Simulation summary

Formula & Space group & Method & Remark & Formation energy from the elements [eV atom⁻¹] \\
\hline
YNiAl₄Ge₂ & R3̄m & mBEEF & doubtful: it includes the strain energy of another functional's geometry & -0.54 \\